ZrHfO4 (space group Pc), W(Hf), polar orthorhombic phase, Hf and Zr in alternate (001) planes, charge -2, spin 1, about C1 symmetry, nucleus: W with 6 O at 2.07 to 2.28 Å and 1 Zr at 2.87 Å, part of the defect and with the most spin / PBEsol on HSE06 geometries (remark: transition-metal guests' couplings missed their lab check; this charge is never the stable one; the orbital term is left out, and may be large; the isotropic part lacks core polarization) / axial ¹⁸³W hyperfine coupling b (A∥ = a + 2b): 6.97 MHz
monoclinic HfO2 (space group P21/c), Sc(Hf)–W(Hf) center, charge +2, spin 1/2, about C1 symmetry, nucleus: W with 7 O at 1.85 to 2.25 Å, part of the defect, 3.66 Å from the atom with the most spin / DD-PBE0 on HSE06 geometries (remark: transition-metal guests' couplings missed their lab check; the isotropic part lacks core polarization) / axial ¹⁸³W hyperfine coupling b (A∥ = a + 2b): 0.13 MHz
ZnGaInO4 (space group P2/m), W(Ga), Ga and Zn ordered in rows, charge +1, spin 1, about Cs symmetry, nucleus: W with 5 O at 1.88 to 2.14 Å, part of the defect and with the most spin / r²SCAN on HSE06 geometries (remark: transition-metal guests' couplings missed their lab check; the orbital term is left out, and may be large; the isotropic part lacks core polarization; in a test radical the isotropic part was over 25% off the all-electron value) / axial ¹⁸³W hyperfine coupling b (A∥ = a + 2b): 13.4 MHz
baddeleyite (ZrO2), W(Zr), charge +1, spin 1/2, about C1 symmetry, nucleus: W with 7 O at 1.91 to 2.24 Å, part of the defect and with the most spin / r²SCAN on HSE06 geometries (remark: transition-metal guests' couplings missed their lab check; the orbital term is left out, and may be large; the isotropic part lacks core polarization; in a test radical the isotropic part was over 25% off the all-electron value) / axial ¹⁸³W hyperfine coupling b (A∥ = a + 2b): 31.9 MHz
C (space group Fd-3m), W on C's site, charge +1, spin 1/2, about D2d symmetry, nucleus: W with 12 C at 1.86 to 2.60 Å, part of the defect and with the most spin / DD-PBE0 on HSE06 geometries (remark: transition-metal guests' couplings missed their lab check; the orbital term is left out, and may be large; the isotropic part lacks core polarization) / axial ¹⁸³W hyperfine coupling b (A∥ = a + 2b): -28.4 MHz